DFT results

Task: estimate the r2SCAN+rVV10 result for Hf(NEt2)4 adsorbed on amorphous SiO2 with 4.1 F per nm² (undissociated, 0.69 molecules/nm²) (remark: one small patch, and a learned potential made the glass; the surface is metastable, as it has a lower form).
Answer: surface preparation energy (distortion to the adsorption geometry) 2.76 eV, adsorbate distortion energy 1.15 eV, interaction energy of the deformed adsorbate and surface -5.19 eV and change in nonlocal dispersion energy on adsorption -0.92 eV

Q: What does transition-state theory on r2SCAN+rVV10 give for the reaction [C7H5O]* + Ru(tmm)(CO)3 → [C7H5O]Ru(tmm)(CO)2* + CO (Ru(tmm)(CO)3 = tricarbonyl(trimethylenemethane)ruthenium) at a full inhibitor layer of benzaldehyde (bound by benzaldehyde → C7H5O* + ½ H2; 2.5 per nm²) on bare Ru(0001) (1.57 nm² cell, gas at 10 Pa) (remark: not checked against measurements; with estimated vibrations)?
A: The Arrhenius activation energy for desorption of the gaseous product at 250 °C is 0.24 eV, the log10 of the product desorption prefactor in s⁻¹ (250 °C) is 14.6 and the log10[k_des(product) (s⁻¹)] at 250 °C is 12.3.

Q: What does optB88-vdW//rev-vdW-DF2 give for AlCl2F(ads) → AlClF(ads) + Cl(ads) on CoAl(110) with mixed Al/Co termination (remark: this method puts whole depositions too far uphill)?
A: The reaction energy with each species adsorbed separately is -0.16 eV.

Task: estimate the r2SCAN with HSE06 band edges result for a Nb dopant on a C site in 4H-carborundum [P6_3mc] (2a site, CN = 4 (Si), d_avg = 1.89 Å) (remark: less sure for a partly filled d or f shell; an unsure finite-size correction; the host's gap may be too narrow).
Answer: (+3/+2) thermodynamic transition level above the valence band edge 0.40 eV and (+3/+2) thermodynamic transition level below the conduction band edge 2.74 eV

Q: What does transition-state theory on r2SCAN+rVV10 give for the ligand transfer O* + COCl2 → O-COCl* + Cl*, which hands Cl to a top Zn atom (originally bonded to 3 O) on bare wz-ZnO(10-10) (1.34 nm² surface cell) (remark: not checked against measurements)?
A: The log10 k (k in s⁻¹) at 150 °C, starting from the adsorbed state is 11.5, the log10 k (k in s⁻¹) at 250 °C, starting from the adsorbed state is 11.6 and the log10 k (k in s⁻¹) at 350 °C, starting from the adsorbed state is 11.7.

Q: What does r2SCAN give for an O atom (bonded to 2 In and 1 Ga; 3.18 Å from the defect) at interstitial H (charge +1; as a hydroxyl; nearest metals Zn at 2.5 Å, In at 2.5 Å, Ga at 2.5 Å, Zn at 2.6 Å and In at 2.7 Å) in amorphous indium gallium zinc oxide with an atomic ratio of In:Ga:Zn = 1:3:2 (remark: such values missed their lab check; a learned potential made the glass)?
A: The ¹⁷O NMR quadrupolar coupling parameter C_Q is 3.79 MHz and the electric field gradient asymmetry parameter is 0.60.

Task: estimate the r2SCAN on HSE06 geometries result for a Mg dopant on an Al site paired with a vacant O site in corundum (aluminum(III) oxide) (charge 0, spin 1/2, about C1 symmetry, nucleus: Mg with 5 O at 1.94 to 2.08 Å, part of the defect, 3.28 Å from the atom with the most spin).
Answer: ²⁵Mg quadrupolar coupling constant CQ 13.0 MHz and N↑ − N↓ in the atom's Voronoi cell 0.172 electrons

Task: estimate the rev-vdW-DF2 result for the band of the bend of GeH bonded to Ge and two Si (2 modes per cell) at the reacting site after the step SbH3(g) → SbH2* + H* (at the two atoms of one dimer (bare Ge and bare Ge)) on otherwise hydrogen-saturated 2×1 silicon (001) surface (cell area 2.4 nm²) (remark: the product may have lower forms).
Answer: intensity-weighted harmonic frequency ΣI_iω_i/ΣI_i 539 cm^-1

Q: What does r2SCAN+rVV10 give for iPrOH adsorbed on fluorinated rutile TiO2(110), with 5.2 terminal F and 5.2 bridging F per nm² (undissociated, 0.87 molecules/nm²) (remark: not checked against measurements; depends on the slab's thickness; the surface is metastable, as it has a lower form)?
A: The adsorption energy (negative if bound) is -0.74 eV.

Q: What does r2SCAN+rVV10 give for a freestanding (001)-oriented monoclinic HfO2 (P21/c) thin film with a thickness of 6 cation layers (bare 2×1 slab) (remark: this method missed its lab check)?
A: The surface relaxation of the metal-layer spacing d_1,2 compared with the bulk crystal (first layer outermost, mean of both surfaces) is 1.6 %, the surface relaxation of the metal-layer spacing d_2,3 compared with the bulk crystal (first layer outermost, mean of both surfaces) is 1.3 % and the surface relaxation of the metal-layer spacing d_3,4 compared with the bulk crystal (first layer outermost, mean of both surfaces) is 1.1 %.

Q: What does CCSD(T)//PBE0-D3(BJ) give for the gas-phase reaction Ga(NEtMe)3 → GaH(NEtMe)2 + MeN=CHMe (remark: not checked against measurements)?
A: The enthalpy of activation at 298 K (one step) is 163.5 kJ mol⁻¹.

Q: What does r2SCAN+rVV10 give for the reaction Si-H + HF → Si-F + H2 of one molecule with one Si-H bond in Si36N22C28H54 model of a-SiCN:H at 39 at% H (one 1.49 Å bond chosen for a low-energy saddle point, first coordination shell 1 H + 2 N + 1 C around the attacked Si and 1 Si around the leaving H) (remark: barely checked against measurements; the glass is a bond-switching model; other bonds change too; probably about 0.2 eV too low, to judge by coupled cluster on molecules; the highest of 2 saddles)?
A: The transition-state energy relative to the gas-phase molecule and pristine glass is 0.50 eV and the E_act with respect to the molecule's most favorable state next to the bond is 0.92 eV.

Q: What does HSE06 on r2SCAN geometries give for an In atom (bonded to 5 O at 2.02 to 2.27 Å) in amorphous indium gallium zinc oxide with an atomic ratio of In:Ga:Zn = 3:1:2 (non-defective cell, melt-quench realization 6) (remark: such values missed their lab check, which had only other elements; a learned potential made the glass)?
A: The nuclear quadrupole interaction constant C_Q(¹¹⁵In) is -348 MHz.

Task: estimate the optB88-vdW//rev-vdW-DF2 result for AlClF2(ads) → AlF2(ads) + Cl(ads) on RhAl(110) with mixed Al/Rh termination (remark: the same calculation in rev-vdW-DF2 missed its lab check).
Answer: ETS − EIS, with the adsorbed reactant as initial state 0.21 eV and transition-state level on the energy profile, with the gas-phase reactant as zero -1.84 eV

Q: What does B2GP-PLYP-D3(BJ)//ωB97X-D3(BJ) give for the gas-phase dissociative ionization e⁻ + C6H5F → C6H4F (SMILES Fc1[c]cccc1) + H⁺ + 2 e⁻ (parent molecule: fluorobenzene) (remark: this method's mean absolute error is over its lab check's limit)?
A: The Eth (thermochemical, 0 K) is 18.47 eV.

Task: estimate the scalar-relativistic Hartree-Fock result for the zinc–germanium neutral-atom pair in isolation (collision: head-on, energy: CM frame, electronic state: lowest found) (remark: not checked against measurements).
Answer: distance of closest approach at 1 eV 2.017 Å, distance of closest approach at 3 eV 1.817 Å, distance of closest approach at 10 eV 1.540 Å, distance of closest approach at 30 eV 1.272 Å, distance of closest approach at 100 eV 1.006 Å and distance of closest approach at 300 eV 0.796 Å